Computed values

Crystal; Case; Functional; Remark; Arrhenius parameter Ea for the rate constant from the adsorbed state at 250 °C [eV]; log10(A / s⁻¹) for the reaction from the adsorbed state at 250 °C; log k (base 10, k in s⁻¹) for the surface reaction from the adsorbed state at 250 °C; log10(k_rev/s⁻¹) at 250 °C; log10 of the reactive uptake coefficient at 250 °C
bare Ru(0001) slab; "reaction CH3O3S* + H2O → MeSO3H + OH* at a full inhibitor layer of methanesulfonic acid (bound by MeSO3H → CH3SO3* + ½ H2; 5.7 per nm²), 1.57 nm² periodic slab, gas held at 10 Pa"; transition-state theory on r2SCAN+rVV10; "this method missed its lab check on layers' densities and losses; the reference surface relaxed to a lower form; the top comes before the co-reactant splits"; 2.35; 10.8; -11.9; -6.6; -22.6